Computed values

## LiRhSnO4 (Imma)
r²SCAN shifted to the HSE06 gap results
photon energy hν at the 1 per micron onset of direct absorption: 3.82 eV
calculated absorption threshold measured from the band-gap energy: 0.43 eV
photon energy hν at the 10 per micron onset of direct absorption: 4.09 eV
direct-transition absorption coefficient α(589 nm): 0.00 per μm
theoretical maximum power conversion efficiency of a 0.5 μm thick solar cell from direct absorption: 0.2 %

## Mg3RuRh2In3 (P-62m)
r²SCAN results
Drude plasma energy ħΩ_p: 4.36 eV
Fermi velocity vF (rms): 5.88 ×10⁵ m/s
ρ0λ product: 15.6 ×10⁻¹⁶ Ω m²
ħω_p,min: 3.79 eV
largest principal plasma frequency: 4.62 eV
resistivity–mean free path product along the best axis: 14.1 ×10⁻¹⁶ Ω m²